First-principles data

Formula	Space group	Method	Mean atomic volume [A^3/atom]
europium palladium carbide Eu$_3$Pd$_7$C$_2$	R$\bar{3}$m, no. 166	PBE+U	17.6